DFT results

We ran DFT-r2SCAN on the Ni₄FeN(0 1 0) surface (Cmmm) and found that its work function is 5.01 eV. We ran DFT-r2SCAN on the (111) surface of TbCoGe2 (Cmcm) (no spin) and found that its work function is 3.92 eV.